First-principles data

| compound | symmetry | case | method | calculated VBM–CBM gap [eV] |
|---|---|---|---|---|
| (100)-oriented Sc2Ge surface | P4/nmm, No. 129 | 10.1 Å thin film | hybrid DFT (HSE06) | 0.00 |
| (001)-oriented VPd2NiGe2 surface | P21/m, No. 11 | 21.6 Å thin film | DFT (PBEsol) | 0.00 |